DFT results

We ran DFT-r2SCAN on ThMnAl (Imma) and found that its highest magnetic moment on any atom is 3.76 μB, its spontaneous magnetization is 0.00 T, its abs((N_↑ − N_↓)/(N_↑ + N_↓)) at EF is 0.0 % and its energy by which FM order is favored over the best competing order is -72 meV per magnetic atom. We ran DFT-PBE on rhenium oxide (ReO3) (#191) and found that its highest magnetic moment on any atom is 0.13 μB, its spontaneous magnetization is 0.07 T, its abs((N_↑ − N_↓)/(N_↑ + N_↓)) at EF is 59 % and its energy by which FM order is favored over the best competing order is 9 meV per magnetic atom. When nickel chromium oxide (NiCrO3) (#148) is calculated with DFT-r2SCAN, the highest magnetic moment on any atom is 1.70 μB and the spontaneous magnetization is 0.00 T. We ran r2SCAN+U on vanadium oxide (V6O13) (#12) and found that its highest magnetic moment on any atom is 0.80 μB and its abs((N_↑ − N_↓)/(N_↑ + N_↓)) at EF is 100 %. We ran DFT-r2SCAN on cerium iridium germanide (CeIrGe2) (#63) and found that its highest magnetic moment on any atom is 0.92 μB and its abs((N_↑ − N_↓)/(N_↑ + N_↓)) at EF is 0.0 %. We ran r2SCANh on potassium manganese oxide (KMnO2) (#59) and found that its highest magnetic moment on any atom is 3.27 μB, its spontaneous magnetization is 0.00 T and its energy by which FM order is favored over the best competing order is -62 meV per magnetic atom. When MnGeO4 (#109) is calculated with r2SCAN+U, the highest magnetic moment on any atom is 2.56 μB, the spontaneous magnetization is 0.00 T and the energy by which FM order is favored over the best competing order is -11.6 meV per magnetic atom. We ran r2SCAN+U on cesium vanadium fluoride (CsV2F6) (#74) and found that its highest magnetic moment on any atom is 2.02 μB, its spontaneous magnetization is 0.40 T, its abs((N_↑ − N_↓)/(N_↑ + N_↓)) at EF is 100 % and its energy by which FM order is favored over the best competing order is 15.1 meV per magnetic atom. When rubidium copper manganese chloride (Rb2CuMnCl6) (#139) is calculated with r2SCAN+rVV10, the highest magnetic moment on any atom is 4.11 μB, the spontaneous magnetization is 0.20 T, the abs((N_↑ − N_↓)/(N_↑ + N_↓)) at EF is 100 % and the energy by which FM order is favored over the best competing order is 17.5 meV per magnetic atom. We ran r2SCAN+U on Cs3CoO3Br (#2) and found that its highest magnetic moment on any atom is 0.95 μB, its spontaneous magnetization is 0.00 T and its energy by which FM order is favored over the best competing order is -9 meV per magnetic atom. When CrPdPt (P4/mmm) is calculated with DFT-PBE, the highest magnetic moment on any atom is 2.97 μB, the spontaneous magnetization is 0.00 T and the abs((N_↑ − N_↓)/(N_↑ + N_↓)) at EF is 0.0 %. When Np3Ru2Hg intermetallic (#123) is calculated with DFT-PBE, the highest magnetic moment on any atom is 4.09 μB, the spontaneous magnetization is 0.60 T, the abs((N_↑ − N_↓)/(N_↑ + N_↓)) at EF is 47 % and the energy by which FM order is favored over the best competing order is -9 meV per magnetic atom. When Fe5GeTe2 (I4/mmm) is calculated with r2SCAN+rVV10, the highest magnetic moment on any atom is 2.73 μB, the spontaneous magnetization is 1.10 T, the abs((N_↑ − N_↓)/(N_↑ + N_↓)) at EF is 11 % and the energy by which FM order is favored over the best competing order is 4 meV per magnetic atom. When Ni2In-type MnNiGe is calculated with DFT-r2SCAN, the highest magnetic moment on any atom is 3.76 μB, the spontaneous magnetization is 0.00 T, the abs((N_↑ − N_↓)/(N_↑ + N_↓)) at EF is 0.0 % and the energy by which FM order is favored over the best competing order is -15 meV per magnetic atom. When calcium manganese oxide (CaMn2O4) (#70) is calculated with DFT-HSE06, the highest magnetic moment on any atom is 3.27 μB, the spontaneous magnetization is 0.00 T and the energy by which FM order is favored over the best competing order is -58 meV per magnetic atom. Experimentally, CaMn2O4 (orthorhombic, Pbcm) has an ordered moment of 3.6 μB (for Mn, 4.2 K). We ran DFT-PBE on double perovskite Sr2MgReO6 and found that its highest magnetic moment on any atom is 0.44 μB, its spontaneous magnetization is 0.09 T, its abs((N_↑ − N_↓)/(N_↑ + N_↓)) at EF is 95 % and its energy by which FM order is favored over the best competing order is 17 meV per magnetic atom.